1. OH-terminated amorphous SiO2 (4.1 OH nm⁻²), reaction O-H* + RuCp2 → O-Ru(C5H5)* + CpH (RuCp2 = bis(cyclopentadienyl)ruthenium) at a full inhibitor layer of butylphosphonic acid (bound by BuPO3H2 + OH* → PC4H10O3* + H2O; 3.4 per nm²), less one molecule per cell,, 1.45 nm² cell: ωB97M-V//r²SCAN+rVV10 (remark: not checked against measurements; one patch of a glass that a learned potential made; the separated products may be too high; the slab has a lower form) overall energy change of reaction from isolated reactants to isolated products 1.94 eV
2. dissociation of adsorbed MoN into adsorbed Mo and N on Mo(111): optB88-vdW//rev-vdW-DF2 (remark: this method puts whole depositions too far uphill) ΔEr (each adsorbed species calculated separately) -0.28 eV
3. dissociation step *Ru(PF3)5 → *Ru(PF3)4 + *PF3 on O/Ru(0001) with 7.5 O atoms per nm² already on the surface, 1.59 nm² cell: r²SCAN+rVV10//rev-vdW-DF2 (remark: this method puts whole depositions too far uphill; an adsorbed state may be short-lived) ΔEr (each adsorbed species calculated separately) -1.87 eV